Crystal	Symmetry	Case	Theory	Lowest optical phonon at the zone centre (negative if imaginary) [cm⁻¹]
NiCuSb2	P-3m1	-2% biaxial strain in the (11-20) plane	hybrid DFT (HSE06)	112.1